GaAl<sub>4</sub>As<sub>4</sub>Bi [No. 119] | DFT-PBEsol | formation energy: -0.27 eV per atom